Computed values

4H-SiC [P63mc], Ca on Si's site, 4H polytype, charge +1, spin 3/2, on the quasi-cubic site of Si, about Cs symmetry, nucleus: C with 3 Si at 1.83 to 1.85 Å and 1 Ca at 2.24 Å, 3.65 Å from the atom with the most spin, mean of 2 alike | r2SCAN on HSE06 geometries (remark: a state with opposed spins is lower; the ground state is unsure; in a test radical the isotropic part was over 25% off the all-electron value) | carbon-13 contact hyperfine coupling: 19.9 MHz | axial component b of the carbon-13 hyperfine tensor (A∥ = a + 2b): 13.6 MHz
carbon [Fd-3m], aluminum-magnesium pair (Al_C–Mg_C), charge +1, spin 1, about C3v symmetry, nucleus: C with 4 C at 1.51 to 1.55 Å, 1.51 Å from the atom with the most spin, mean of 6 alike | r2SCAN on HSE06 geometries (remark: in a test radical the isotropic part was over 25% off the all-electron value) | carbon-13 contact hyperfine coupling: -4.66 MHz | axial component b of the carbon-13 hyperfine tensor (A∥ = a + 2b): 1.58 MHz